HSE12s gives the (001) surface of TaIr (Pmma) (14.4 Å film) a density of electronic states g(E) within roughly 0.4 eV on either side of the Fermi level of 0.647 states/eV per atom.
AM05 predicts that a neutral Ir vacancy in Ir4Ni5 (I4/mmm) (27-atom cell) has a density of electronic states g(E) within roughly 0.4 eV on either side of the Fermi level of 1.565 states/eV per atom.
PBEsol predicts that Co2FeScSb2 (Pmn2_1, No. 31) has a density of electronic states g(E) within roughly 0.4 eV on either side of the Fermi level of 0.507 states/eV per atom, a spin polarization around the Fermi energy of 39.93 %, a G_VRH of 59.21 GPa, a Young's modulus (Voigt–Reuss–Hill average) of 154.7 GPa, a largest on-site spin moment of 2.696 μB and a ν_VRH of 0.306.
optB86b-vdW gives bismuth incorporated on the antimony sublattice (BiSb) in RhLa6Sb2 (P31m, No. 157) (substitution level 1/6) a density of electronic states g(E) within roughly 0.4 eV on either side of the Fermi level of 1.182 states/eV per atom.
rev-vdW-DF2 gives a neutral antimony-site vacancy (VSb) in Cu3SbSe4 (P-43m, No. 215) (32-atom supercell) a density of electronic states g(E) within roughly 0.4 eV on either side of the Fermi level of 0.608 states/eV per atom.
HSEsol gives bismuth incorporated on the germanium sublattice (BiGe) (site 1 of 3) in Cu4La2Ge3As (P4mm, No. 99) (substitution level 1/9) a density of electronic states g(E) within roughly 0.4 eV on either side of the Fermi level of 0.206 states/eV per atom.
HSE06 predicts that a neutral platinum-site vacancy (VPt) in Al3PtTa2 (R-3m, No. 166) (24-atom supercell) has a density of electronic states g(E) within roughly 0.4 eV on either side of the Fermi level of 0.374 states/eV per atom.
r²SCAN+rVV10 predicts that Zr substituting for Pa in Pa (I4/mmm) (1 in 32) has a density of electronic states g(E) within roughly 0.4 eV on either side of the Fermi level of 2.003 states/eV per atom.
PBEsol gives Al3Pt4Sr2Si (C222, No. 21) a density of electronic states g(E) within roughly 0.4 eV on either side of the Fermi level of 0.512 states/eV per atom.
rVV10 predicts that full-Heusler GaMnCo2 has a density of electronic states g(E) within roughly 0.4 eV on either side of the Fermi level of 0.686 states/eV per atom, a spin polarization around the Fermi energy of 60.75 % and a largest on-site spin moment of 2.598 μB. When it is measured, the ordered moment is 3 μB (L21, for Mn).
HISS predicts that WTa3 (P4/mmm, No. 123) has a density of electronic states g(E) within roughly 0.4 eV on either side of the Fermi level of 0.833 states/eV per atom.
PBEsol gives a neutral nitrogen-on-carbon antisite defect (NC) (site 2 of 2) in Ti8C4NO3 (R-3m, No. 166) (32-atom supercell) a density of electronic states g(E) within roughly 0.4 eV on either side of the Fermi level of 0.374 states/eV per atom.
PBEsol predicts that Pb substituting for Al in Ga4AlAsSb4 (R3m) (1 in 4) has a density of electronic states g(E) within roughly 0.4 eV on either side of the Fermi level of 0.112 states/eV per atom.
HSE06 gives Nb3TaTi3C7 (R3m, No. 160) a density of electronic states g(E) within roughly 0.4 eV on either side of the Fermi level of 0.237 states/eV per atom.
optB88-vdW gives YB4 (P4/mbm) a density of electronic states g(E) within roughly 0.4 eV on either side of the Fermi level of 0.117 states/eV per atom.
PBEsol predicts that Al5IrTi (P4/mmm, No. 123) has a density of electronic states g(E) within roughly 0.4 eV on either side of the Fermi level of 0.443 states/eV per atom.